First-principles data

| crystal | space group | system | theory | remark | result | experimental value |
|---|---|---|---|---|---|---|
| trigonal Cs3P2I9 | P-3m1, trigonal | - | r2SCAN+rVV10 | - | magnetization M 0.00 μ_B/atom | - |
| trigonal Ag2InAlO4 | P-3m1, trigonal | - | r2SCAN | - | computed Eg^dir 1.99 eV | - |
| tetragonal Ti2CO | I4_1/amd, tetragonal | Vac_{O}^{0} center | r2SCAN with the RPA's correction | - | formation energy of a neutral O vacancy including the random phase approximation correction 5.08 eV | - |
| orthorhombic Sr4SnO6 | Cmce, orthorhombic | - | r2SCAN | - | volume per atom 15.9 Å³/atom | - |
| (0001) rhombohedral LiNi3Ga4 surface | R-3m, rhombohedral | - | BEEF-vdW, on RPBE's structures | - | H adsorption energy (BEEF-vdW) 0.15 eV; CO adsorption energy (BEEF-vdW) -0.45 eV; ΔΔE_ads(H − CO) from DFT with BEEF-vdW 0.59 eV | - |
| (010) monoclinic Cr3Ni7 surface | C2/m, monoclinic | - | r2SCAN | - | E_vac − EF 4.52 eV | - |
| tetragonal CaMoO4 (calcium molybdenum oxide) | P4/nbm, tetragonal | Vac_{O}^{0} center | r2SCAN | - | vacancy-induced change in total magnetic moment 0.00 μB | - |
| MgSb2O6 | P-31m | (0001) surface | r2SCAN+rVV10 | - | ionization potential (IP) 7.44 eV | - |
| (001) orthorhombic Y5Pb4 surface | Cmce, orthorhombic | - | r2SCAN | - | surface energy σ 0.97 J/m² | - |
| monoclinic K3GdBr6 | C2, monoclinic | - | r2SCAN+rVV10 | the magnetic order is undecided | magnetization M 0.70 μ_B/atom | - |
| monoclinic Ca2P2Se6 | P2_1/c, monoclinic | - | HSE06 | - | computed E_gap 3.14 eV | - |
| Y16Zn7SnS32 | P-43m | - | r2SCAN, harmonic | - | lowest Γ-point optical phonon frequency (r2SCAN, negative if imaginary) 54 cm-1; r2SCAN wavenumber of the highest optical mode at Γ excluding the non-analytical term 336 cm-1; DFT (r2SCAN) frequency of the lowest-lying period-doubling lattice mode (imaginary taken as negative) 37 cm-1; softest unstable phonon frequency calculated with the r2SCAN functional (negative, or 0 if there is none) 0 cm-1; maximum phonon frequency (r2SCAN) 347 cm-1; average phonon frequency (r2SCAN) 191 cm-1 | - |
| monoclinic SbS2 | C2/m, monoclinic | - | optB86b-vdW | - | formation energy -0.26 eV atom⁻¹ | - |
| (010) orthorhombic Pd2B surface | Pnnm, orthorhombic | - | r2SCAN | - | E_vac − EF 4.50 eV | - |
| monoclinic Na2ZnSiO4 (sodium zinc orthosilicate) | Pc, monoclinic | - | HSE06 | - | magnetization M 0.00 μ_B/atom | - |
| ZrO2 | Pca21 | - | r2SCAN | - | calculated density 5.99 g/cm³; decomposition energy (negative if stable) 17 meV atom⁻¹; crystal binding energy relative to isolated atoms 7.52 eV atom⁻¹ | ZrO2 (monoclinic, P21/c): density = 5.7 g/cm³ (given as specific gravity); ZrO2 (phase not stated): cohesive energy = 7.6 eV per atom |
| (012) monoclinic Nb2NiP surface | P2_1/m, monoclinic | spin-restricted | r2SCAN | - | E_vac − EF 4.29 eV | - |
| (012) orthorhombic Y4HgSe2 surface | Cmcm, orthorhombic | - | r2SCAN+rVV10 | - | E_vac − EF 3.62 eV | - |
| trigonal SrCd2Cl6 | P-31m, trigonal | - | G0W0 with the Bethe-Salpeter equation (from r2SCAN) | estimated for the indirect exciton, with the direct one at 5.96 eV | computed optical bandgap at the G0W0/BSE level 5.68 eV | - |
| tetragonal TaNi3Ir4 | I4/mmm, tetragonal | - | r2SCAN | - | spin polarization P of the electric current (P < 0 for minority spin) -1 %; smallest principal plasma frequency 3.32 eV; ωp (maximum over directions) 4.80 eV; resistivity–MFP product 9.8 10⁻¹⁶ Ω m²; best-axis resistivity scaling figure of merit ρ0 × λ 8.3 10⁻¹⁶ Ω m²; resistivity × electron MFP, worst axis 15.4 10⁻¹⁶ Ω m² | - |
| AgC4N3 | Ima2 | - | a fit to the RPA's screening (on r2SCAN's bands) | - | screening parameter 1.28 Å⁻¹ | - |
| (0001) rhombohedral GeSb2S4 surface | R-3m, rhombohedral | - | r2SCAN+rVV10 | - | surface energy σ 0.15 J/m² | - |
| monoclinic Nb5Mo | C2/m, monoclinic | - | r2SCAN+rVV10, with faces that a learned potential relaxed and DFT didn't | - | E_form of a 5 nm particle from MLFF-relaxed slabs not re-relaxed in DFT 0.333 eV atom⁻¹ | - |
| orthorhombic Sc3RuC4 | Immm, orthorhombic | - | r2SCAN | - | formation energy -0.59 eV atom⁻¹ | - |
| tetragonal SmCuSb2 | P4/nmm, tetragonal | - | r2SCAN | another defect is cheaper | formation energy of the most stable exchange antisite pair 3.28 eV | - |
| SnGeO4 | Cmmm | interstitial H | r2SCAN, against HSE06's band edges | - | formation energy of interstitial H⁺ with the Fermi level at the valence band maximum (H2 gas reference) -1.83 eV | - |
| perovskite CaRhO3 | Pnma | - | r2SCAN | - | elongation of the equilibrium crystal habit 1.01; flatness of the crystal's equilibrium form 1.006; average surface energy of the equilibrium crystal shape 1.45 J/m²; formation energy ΔEf for a 5 nm crystallite -1.766 eV atom⁻¹; sphericity (Wulff construction) 0.96 | - |
| rhombohedral Nd2N | R-3m, rhombohedral | - | r2SCAN+rVV10 | - | formation energy -1.07 eV atom⁻¹ | - |
| Pb3O4 | Pbam | - | HSE06 | - | formation energy -0.91 eV atom⁻¹ | Pb3O4 (red lead, P42/mbc): formation enthalpy = -171.7 kcal/mol (298 K) |
| rhombohedral InF3 (indium trifluoride) | R-3c, rhombohedral | (01-15)-oriented surface | r2SCAN | - | surface energy σ 0.64 J/m² | - |
| (001) tetragonal Ir4ZnGa3 surface | P4/mmm, tetragonal | - | RPA, on RPBE's structures | - | adsorption energy of CO in the random phase approximation -0.88 eV | - |
| tetragonal ordered Mg0.25Zn0.75Se | I-42m, tetragonal | - | HSE06 with spin-orbit coupling where it matters, averaged at 300 K, over all directions | - | average hole effective mass (HSE06) 0.77 m_e | - |